{"formula": "CaO₅V₂", "sg": "Cmcm", "xc": "r²SCAN+D3(BJ)", "volume [Å^3/atom]": 14}
{"formula": "TaNb14Sn", "sg": "P4/mmm", "case": "neutral Nb vacancy (site 2 of 5), 32-atom cell", "xc": "r²SCAN+SOC", "density of electronic states g(E) within roughly 0.4 eV on either side of the Fermi level [states/eV per atom]": 1.029}